Pt6GeSi2 [P-6]
functional: r2SCAN meta-GGA
volume: 14.9 Å³ per atom

Mo2W3HfN6 [C2/m], at 6 GPa
functional: SCAN
density of states within about 0.4 eV of the Fermi level: 0.348 states/eV per atom

SrPbSn2O6 [I4mm]
functional: DFT (PBE)
remark: doubtful
hole mass (harmonic mean over directions): 1.284 m_e

Ga4Se3S [P3m1]
functional: DFT-LDA
electron effective mass: 0.13 electron masses

Ru2Ta3 [P4/mmm], biaxial ε_∥ = -0.5%, (100) plane
functional: PET-MAD-S 1.6 (machine-learned potential)
volume: 16.1 Å³ per atom

NbTaP2 [Imm2]
functional: DFT (PBE)
formation energy: -0.99 eV per atom

InMo2Zr2Te8 [Imm2], biaxial ε_∥ = -0.5%, (001) plane
functional: DFT (PBE)
density of states within about 0.4 eV of the Fermi level: 0.361 states/eV per atom
spin polarisation near the Fermi level: -4.46 %
largest spin moment on one atom: 0.123 μB
energy relative to the unstrained cell: 0.455 meV/atom
mean in-plane stress, positive in tension: -0.393 GPa

half-Heusler BiPtLu
functional: PET-OMat-S (machine-learned potential)
volume: 24.7 Å³ per atom